Computed values

Within DFT-LDA, a bilayer of WSiGeN4 (N-Ge-N-W-N-Si-N from the bottom) on WSi2N4 in AbBcBbA CbBaBbC stacking (anion positions in capital letters, lowest plane first, strained to remove the lattice mismatch) (remark: not checked against measurements) is found to have a valence band maximum relative to the vacuum above of -4.733 eV and a conduction band minimum relative to the vacuum above of -3.409 eV. Within r2SCAN+rVV10, a bilayer of PtSSe (S-Pt-Se from the bottom) on PtSe2 in AbC BcA stacking (sites lettered from the bottom, anions in capitals, strained to a common lattice) (remark: not checked against measurements) is found to have a valence band maximum relative to the vacuum above (at 0.24 of the way from Γ to K) of -5.169 eV, a share of the valence band maximum on layer 1 from the bottom of 65 %, a share of the valence band maximum on layer 2 from the bottom of 35 %, a conduction band minimum relative to the vacuum above (at 0.50 of the way from Γ to M) of -4.256 eV, a share of the conduction band minimum on layer 1 from the bottom of 21 % and a share of the conduction band minimum on layer 2 from the bottom of 79 %. an AbA–BcB–CaC–BcB–AbA-stacked 5-layer MoSe2 slab (stacking order: bottom → top, anions: uppercase) was studied in rev-vdW-DF2 with spin-orbit coupling (remark: not checked against measurements), where its valence band maximum relative to the vacuum above (at Γ) equals -5.130 eV, its share of the valence band maximum on layer 1 from the bottom equals 3 %, its share of the valence band maximum on layer 2 from the bottom equals 24 %, its share of the valence band maximum on layer 3 from the bottom equals 46 %, its share of the valence band maximum on layer 4 from the bottom equals 24 % and its share of the valence band maximum on layer 5 from the bottom equals 3 %. Within DFT-LDA, AbA BcB-stacked Janus bilayer WSSe (Se-W-S/S-W-Se) (-2% equibiaxial strain, bottom-up stacking notation, uppercase anions) (remark: not checked against measurements) is found to have a valence band maximum relative to the vacuum above of -4.852 eV and a conduction band minimum relative to the vacuum above of -3.789 eV. AbA BcB-stacked Janus bilayer MoSSe (S-Mo-Se/Se-Mo-S) (compressive normal stress of 2 GPa across the layers, letters run bottom to top, capital letters denote anions) was studied in rev-vdW-DF2 with spin-orbit coupling (remark: not checked against measurements), where its valence band maximum relative to the vacuum above (at Γ) equals -5.987 eV, its share of the valence band maximum on layer 1 from the bottom equals 44 %, its share of the valence band maximum on layer 2 from the bottom equals 56 %, its conduction band minimum relative to the vacuum above (at 0.55 of the way from Γ to K) equals -4.830 eV, its share of the conduction band minimum on layer 1 from the bottom equals 60 % and its share of the conduction band minimum on layer 2 from the bottom equals 40 %. Within DFT-LDA, CdI2-type ZnBr2 on PtSe2 in antiparallel AbC AcB stacking (anion positions in capital letters, lowest plane first, strained to remove the lattice mismatch) (remark: not checked against measurements) is found to have a valence band maximum relative to the vacuum above of -5.597 eV and a conduction band minimum relative to the vacuum above of -4.213 eV. a SnSSe/ZrSe2 van der Waals bilayer in AbC BcA stacking, upper SnSSe layer with S facing ZrSe2, Se facing vacuum and Sn in between (anion positions in capital letters, lowest plane first, strained to remove the lattice mismatch) was studied in HSE06 on r2SCAN+rVV10 geometries (remark: not checked against measurements), where its valence band maximum relative to the vacuum above (at Γ) equals -5.864 eV, its share of the valence band maximum on layer 1 from the bottom equals 100 %, its share of the valence band maximum on layer 2 from the bottom equals 0.00 %, its conduction band minimum relative to the vacuum above (at M) equals -4.984 eV, its share of the conduction band minimum on layer 1 from the bottom equals 24 % and its share of the conduction band minimum on layer 2 from the bottom equals 76 %. 2L Al2Te3 (α-In2Se3 type, fourfold sides inward, AcBbA BcCaB) (stacking order: bottom → top, anions: uppercase) was studied in DFT-LDA (remark: not checked against measurements), where its valence band maximum relative to the vacuum above equals -5.694 eV and its conduction band minimum relative to the vacuum above equals -5.041 eV.